| Crystal | Space group | Method | Remark | Result |
|---|---|---|---|---|
| H2TaBiS6 | R3 | PBE+D3(BJ) | - | volume 17.3 Å³/atom |
| L12 Au3Ni | Pm-3m | GGA-PBEsol | doubtful | D(E) averaged from about 0.2 eV below to about 0.2 eV above E<sub>F</sub> 0.581 states/eV per atom |